Computed values

LDA predicts that Ge2ScGaTe5 (#156) (remark: doubtful: the cell and its end members may not have kept one structure) has an enthalpy of mixing ΔH_mix from the P-3m1 end members Ge2Ga2Te5 and Ge2Sc2Te5 of -3.125 meV per atom.
SCAN predicts that MnSbSe2I (#12) has a maximum site-projected spin moment of 4.401 μB.
PET-OMat-S (machine-learned potential) gives TaNbW2Te8 (#6) (remark: doubtful: it relaxed to a cell whose proportions differ from the given one's by over 8%) a highest phonon frequency at q = 0 for the cell used in the calculation of 238.5 1/cm.
PBE predicts that a neutral selenium vacancy (V_Se) (next to 3 Mg and 1 Zn) in MgZn3S2Se2 (#156) (supercell of 32 atoms) has an average displacement of first-nearest-neighbor atoms away from the defect site of -0.203 Å and a maximum host-atom displacement Δr_max of 0.371 Å.